r²SCAN-D4/SMD//B3LYP-D4 predicts that F⁻ attack on a Si(OH)₂F-GeH₃ cluster representing SiGe with Si–Ge bond rupture in aqueous medium (associative attack at 1 molar etchant, with 3 more water molecules included explicitly) (remark: this method missed its lab check; the change with temperature is unreliable; ωB97M-V's barriers for Ge and SiGe are far above those from measured etch rates) has a log10 of the Eyring rate per bond in s⁻¹ (80 °C, 1 mol/L of etchant) of 7.1.

PBE0-D3(BJ)/SMD//B3LYP-D4 predicts that the aqueous cleavage of the Hf-O bond of Hf(OH)3-OHf(OH)3 (a cluster model of HfO2) by OH⁻ (6 further explicit waters, etchant at 1 mol/L, hydrolysis) (remark: this method missed its lab check; the change with temperature is unreliable; the metal has fewer neighbors than in many solids, so may react far more easily than its film; the metal may hold too few waters; ωB97M-V's barriers on metals are below measured ones; forms with a further bridge, which can be much lower, were left out) has a log10 of the Eyring rate per bond in s⁻¹ (80 °C, 1 mol/L of etchant) of 5.4.

ωB97M-V/SMD//B3LYP-D4 predicts that Ta₂O₅ etching in water (cluster TaO(OH)₂-OTaO(OH)₂, Ta-O bond broken by 2 HF) (3 additional explicit water molecules, 1 M preassociated etchant, incoming ligand binds to the metal first) (remark: this method missed its lab check; the change with temperature is unreliable; rough, as its top isn't a saddle; the metal has fewer neighbors than in many solids, so may react far more easily than its film; the metal may hold too few waters; ωB97M-V's barriers on metals are below measured ones; forms with a further bridge, which can be much lower, were left out) has a log10 of the Eyring rate per bond in s⁻¹ (80 °C, 1 mol/L of preassociated etchant) of 2.5.

LC-ωPBE-D3(BJ)/SMD//B3LYP-D4 gives the aqueous cleavage of the Si-N bond of Si(NH2)2(OH)-NH2 (a cluster model of silicon nitride) by HF with HCl (3 further explicit waters, etchant at 1 mol/L, its parts already together, associative path) (remark: this method missed its lab check; the change with temperature is unreliable; ωB97M-V's Si-N barriers are far below those from measured etch rates) a log10 of the Eyring rate per bond in s⁻¹ (80 °C, 1 mol/L of preassociated etchant) of 6.2.

r²SCAN-D4/SMD//B3LYP-D4 predicts that acid hydrolysis of the Si–N bond in the silicon nitride cluster model Si(OH)₃-NHSiH₃ by H₃O⁺ in aqueous solution (associative attack at 1 molar etchant, with 4 more water molecules included explicitly) (remark: this method missed its lab check; the change with temperature is unreliable; ωB97M-V's Si-N barriers are far below those from measured etch rates) has a log10 of the Eyring rate per bond in s⁻¹ (80 °C, 1 mol/L of etchant) of 6.4 and a log10 of the Eyring rate per bond in s⁻¹ (160 °C, 1 mol/L of etchant) of 5.7.

PBE0-D3(BJ)/SMD//B3LYP-D4 gives the aqueous cleavage of the Nb-O bond of NbO(OH)2-ONbO(OH)2 (a cluster model of Nb2O5) by F⁻ (3 further explicit waters, etchant at 1 mol/L, a path on which the metal first binds the new group) (remark: this method missed its lab check; the change with temperature is unreliable; rough, as its top isn't a saddle; the metal has fewer neighbors than in many solids, so may react far more easily than its film; the metal may hold too few waters; ωB97M-V's barriers on metals are below measured ones; forms with a further bridge, which can be much lower, were left out) a log10 of the Eyring rate per bond in s⁻¹ (80 °C, 1 mol/L of etchant) of 7.4.

LC-ωPBE-D3(BJ)/SMD//B3LYP-D4 predicts that the aqueous cleavage of the Si-O bond of Si-OH at a bridgehead of the cage Si(OSiH2O)3SiH (a cluster model of SiO2) by OH⁻ (3 further explicit waters, etchant at 1 mol/L, associative path) (remark: this method missed its lab check; the change with temperature is unreliable) has a log10 of the Eyring rate per bond in s⁻¹ (80 °C, 1 mol/L of etchant) of 2.4.

r²SCAN-D4/SMD//B3LYP-D4 gives the Si–Si bond-breaking reaction of NH₄⁺/F⁻ with SiH(OH)₂-SiH₃, a cluster model for silicon, in water (associative mechanism, 3 additional explicit waters, preformed etchant complex at 1 mol/L) (remark: this method missed its lab check; the change with temperature is unreliable) a log10 of the Eyring rate per bond in s⁻¹ (80 °C, 1 mol/L of preassociated etchant) of 4.4.

ωB97M-V/C-PCM//B3LYP-D4 gives hydrolytic cleavage of the silicon–oxygen bond of the SiO₂ model compound SiF₃-OSiH₃ by H₃O⁺ in aqueous acid (associative attack at 1 molar etchant, with 6 more water molecules included explicitly) (remark: this method missed its lab check; the change with temperature is unreliable; rough, as its top isn't a saddle; probably too high, as the hydronium must stay beside the bond) a log10 of the Eyring rate per bond in s⁻¹ (80 °C, 1 mol/L of etchant) of 3.0 and a log10 of the Eyring rate per bond in s⁻¹ (160 °C, 1 mol/L of etchant) of 3.1.

r²SCAN-D4/SMD//B3LYP-D4 gives Si–O bond scission in aqueous Si(OH)F₂-OSi(OH)₃, a molecular model of SiO₂, by H2O with the aid of NH₃ (associative attack at 1 molar etchant, with 3 more water molecules included explicitly) (remark: this method missed its lab check; the change with temperature is unreliable) a log10 of the Eyring rate per bond in s⁻¹ (80 °C, 1 mol/L of etchant) of 5.6.

r²SCAN-D4/SMD//B3LYP-D4 predicts that the aqueous cleavage of the Hf-O bond of Hf(OH)3-OZr(OH)3 (a cluster model of doped or mixed HfO2) by H2O2 (keeping its O-O bond) (3 further explicit waters, etchant at 1 mol/L, a path on which the metal first binds the new group) (remark: this method missed its lab check; the metal has fewer neighbors than in many solids, so may react far more easily than its film; the metal may hold too few waters; ωB97M-V's barriers on metals are below measured ones; forms with a further bridge, which can be much lower, were left out) has a log10 of the Eyring rate per bond in s⁻¹ (25 °C, 1 mol/L of etchant) of 4.2.

r²SCAN-D4/SMD//B3LYP-D4 predicts that the aqueous oxidation of the Si-Ge bond of Si(OH)-Ge at a corner of a ten-atom cage cut from silicon and capped with H, as on a (111) face, with Si elsewhere (a cluster model of SiGe) by peracetic acid (3 further explicit waters, etchant at 1 mol/L, multistep oxidation) (remark: this method missed its lab check; the change with temperature is unreliable; ωB97M-V's barriers for Ge and SiGe are far above those from measured etch rates) has a log10 of the Eyring rate per bond in s⁻¹ (80 °C, 1 mol/L of etchant) of 1.6.